At the DFT-r2SCAN level, triclinic CaY7Si3O20As (space group P1) shows a volume of 13.7 A^3/atom.

At the DFT-r2SCAN level, HfNb2Al2C2 (space group P-3m1) shows a net spin moment of 0.00 μ_B/atom.

At the r2SCAN+rVV10 level, cubic Sc2Lu2C3 (space group I2_13) shows a volume of 14.5 A^3/atom.

At the DFT-r2SCAN level, triclinic silver nickel oxide (space group P1) shows a mass per unit volume of 6.69 g/cm^3, a decomposition energy ΔEd (compound minus competing phases) of 88 meV per atom, an atomization energy per atom of 4.02 eV atom⁻¹ and a total density of states (TDOS) at EF of 0.08 per eV per atom.

According to DFT-r2SCAN, trigonal CuPt4B2 (0001) (space group P-3m1) has a surface energy per unit area of 1.57 J m-2.

At the DFT-PBEsol level, monoclinic Ta2Ce2C3 (001) (space group C2/m) shows a workfunction of 2.28 eV.

According to band alignment in G0W0 (on r2SCAN's bands), monoclinic AcLaN2 (10-1) (space group Cm) has a G0W0 ionization potential of the most stable surface of 3.07 eV and an E_vac − E_CBM (G_0W_0) of 1.60 eV.

At the DFT-r2SCAN level, a neutral vanadium monovacancy (v_V) in trigonal V2Gd2O2Se3 (space group P3m1) shows a total magnetic moment change ΔM upon vacancy formation of 1.82 μB.